Simulation summary

Within DFT (PBEsol), τ-MnAl (P4/mmm) (-1% uniaxial strain along [100]) is found to have a magnetic moment of 1.14 μ_B/atom.

Within DFT (PBEsol), ordered PbSe0.25S0.5Te0.25 (#47) (remark: without LO-TO splitting) is found to have a maximum zone-center phonon frequency (no LO-TO splitting) of 196 cm⁻¹.

BaSrCa2Cu (#123) was studied in r2SCAN meta-GGA, where its room-temperature resistivity equals 44.4 micro-ohm cm.

Within DFT-LDA, Ag2AlBTe2Se2 (#5) (remark: doubtful: it includes the strain energy of another functional's geometry) is found to have an enthalpy of formation of -0.15 eV/atom.

Within PET-OMat-S (machine-learned potential), Sr7CaAs4 (C2/m) is found to have a modulus of rigidity (Hill average) of 22.22 GPa, a polycrystalline Young's modulus (Hill) of 52.20 GPa, a Γ-point frequency of the computational cell's topmost phonon branch of 199.6 cm⁻¹, a mixing energy relative to Sr2As and Ca2As in the I4/mmm structure of -7.697 meV/atom, a Poisson's ratio ν_H in the Hill approximation of 0.175 and a speed of sound (longitudinal, polycrystalline) of 3.743 km/s.

ordered In0.2Ga0.8As0.4Sb0.6 (#44) was studied in DFT (PBEsol) (remark: without LO-TO splitting), where its maximum zone-center phonon frequency (no LO-TO splitting) equals 246 cm⁻¹.

ordered Hf0.5Zr0.5SSe (#8) (under uniaxial strain of +3% in the [010] direction, other dimensions fixed) was studied in N12, where its theoretical lowest direct band-gap energy E_dir equals 0.809 eV.

LaYCo (#71) (uniaxial strain ε = -0.8% along [100]) was studied in r2SCAN meta-GGA, where its N(E) within ~0.2 eV of E_F equals 0.818 states/eV per atom, its total energy per atom referenced to zero strain equals 0.354 meV/atom and its σ (uniaxial, tension positive) equals -0.626 GPa.